Calculated properties

When the reaction MoCp(CO)2(NO)(g) + 1/2 CH3CH(CH3)OH(g) → Mo(s) + 1/2 CpH(g) + 1/2 CH3C(CH3)O(g) + 5/8 CH2CHCCH(g) + 3/2 CO2(g) + 1/2 HCN(g) + 1/4 N2(g) is calculated with CCSD(T) with measured sublimation enthalpies, the change in enthalpy on reaction, ΔH, at 298 K is -0.29 eV.
When the reaction Si2Cl6* → 2 SiCl3* on Si-terminated PtSi(011) (axes b < a < c) precovered with 15.8 Si per nm² (1.58 nm² cell) is calculated with RPBE//rev-vdW-DF2 (remark: the search may have missed a lower arrangement of the layer; DFT didn't follow the whole path; the clean surface's value is doubtful; it binds differently on the clean surface), the ΔE$_{TS}$ relative to the clean surface (gas-phase reference for both) is 0.54 eV.